First-principles data

* wurtzite GaN [P6_3mc], beryllium on the gallium site complexed with tin on the gallium site, charge 0, atom: Be with 4 N at 1.79 to 1.86 Å, part of the defect: PBEsol ΔSCF on r2SCAN geometries (remark: such values missed their lab check, which had only other elements) Be 1s core-level binding energy shift relative to substitutional Be on the Ga site in charge state -1 0.44 eV
* 4H-SiC, beryllium on the carbon site, 4H polytype, charge +4, on the C site with 4 Si at 1.89 Å, atom: Be with 3 C at 1.83 Å and 6 Si at 2.31 to 2.39 Å, part of the defect: r2SCAN ΔSCF (remark: such values missed their lab check, which had only other elements) Be 1s core-level binding energy shift relative to substitutional Be on the Si site in charge state -2 4.94 eV
* cubic diamond (C), substitutional beryllium complexed with substitutional beryllium, charge -2, atom: Be with 3 C at 1.60 Å and 1 Be at 2.00 Å, part of the defect: PBEsol ΔSCF on r2SCAN geometries (remark: such values missed their lab check, which had only other elements; one k-point can split like atoms by about 0.3 eV) Be 1s core-level binding energy shift relative to substitutional Be on the C site in charge state -2 2.06 eV
* BN [F-43m], beryllium on the boron site complexed with hydrogen at an interstitial site, charge 0, atom: Be with 1 H at 1.40 Å and 3 N at 1.56 to 1.63 Å, part of the defect: HSE06 ΔSCF on r2SCAN geometries (remark: such values missed their lab check, which had only other elements) Be 1s core-level binding energy shift relative to substitutional Be on the B site in charge state -1 2.06 eV